Computed values

crystal & system & theory & remark & result \\
\hline
baddeleyite (zirconium(IV) oxide) & Pt atom occupying a Zr lattice site, spin magnetic moments of 0 and 1 μB in charge states 0 and -1, respectively & HISS & one charge is never the lowest (negative U); such barriers missed their lab check, and real ones can be far lower & nonradiative electron capture barrier in the Marcus approximation, charge state 0 before capture 0.07 eV \\
4H-carborundum & complex formed by an Al atom occupying a Si lattice site and a B atom occupying a C lattice site, 4H polytype, charge 0, on the C site with 4 Si at 1.89 Å and the Si site with 4 C at 1.89 to 1.90 Å, atom: Si with 3 C at 1.87 to 1.93 Å and 1 B at 1.93 Å, 1.9 Å from the defect & r2SCAN ΔSCF & such values missed their lab check; the frozen core may make Si's shifts 10 to 20% too large & Si 2p XPS chemical shift vs. the equivalent site in the defect-free crystal -0.50 eV; Si 2p core-level shift with respect to the site-averaged pristine bulk value -0.48 eV; Si 2p BE shift due to initial-state effects, relative to the same lattice site in the pristine bulk -0.36 eV; core-hole screening component of the silicon 2p XPS chemical shift vs. the same crystallographic site in the defect-free crystal -0.14 eV \\
reactant complex of the gas-phase oxidative addition Rh(Me-amd)(CO)2 + Cl2 → Rh(Me-amd)Cl2(CO)2 & singlet; Me-amd: N,N'-dimethylacetamidinate & ωB97X-D3(BJ) & - & scissile Cl–Cl bond distance 2.04 Å; MBO(Cl–Cl), bond broken by the reaction 0.95; r(Rh–Cl) for the shorter of the bonds formed in the reaction 2.80 Å; Rh–Cl bond order (Mayer) for the shorter of the bonds formed in the reaction 0.27; Rh···Cl separation for the longer bond made in the reaction 4.83 Å; Rh-Cl Mayer index, longer of the reaction's new bonds 0.10 \\
breaking of the silicon-silicon bond in SiH(SiH$_{3}$)$_{2}$-SiH$_{3}$ (a molecular model of silicon) by the OH⁻ ion in water & 1 M etchant, 4 more waters treated explicitly, associative channel & ωB97M-V/C-PCM//B3LYP-D4 & this method missed its lab check & Δ‡G at 25 °C (greatest increase from the reactants or any preceding local minimum) 54.8 kJ/mol; log10 k (Eyring, per bond, k in s⁻¹, 25 °C, 1 M etchant) 3.2 \\
reaction Zr(CH2)(CH3)Cp2* → Zr(CH3)Cp2* + CH2* on Si-terminated ZrSi2(021) (axes c < a < b) & - & rev-vdW-DF2 & this method puts whole depositions too far uphill & reaction energy at infinite separation of the adsorbed species -0.02 eV \\
amorphous In-Zn oxide (In:Zn = 2:1) & O atom (bonded to 4 In at 2.11 to 2.25 Å), defect-free, quenched sample 3 & r2SCAN with semicore states & such values missed their lab check; a learned potential made the glass & ¹⁷O quadrupole coupling constant (C_Q) -1.94 MHz \\
single I-for-Si substitution 4.5 Å deep in the Mo/Si-terminated (110) slab of tetragonal MoSi$_{2}$ & - & rev-vdW-DF2 & this method missed its lab check on pure metals & substitution energy ΔE$_{sub}$ (I source: HI gas minus 0.5 H$_{2}$, Si sink: solid Si) 4.26 eV \\
gaseous MoF3Cl3 & name: trichlorotrifluoromolybdenum & binary-encounter-Bethe (BEB) theory on G0W0 levels//ωB97X-D3(BJ) & not checked against measurements & total EI cross section (100 eV) 17.1 Å²; total EI cross section (200 eV) 14.3 Å²; total EI cross section (500 eV) 8.77 Å²; total EI cross section (1000 eV) 5.41 Å² \\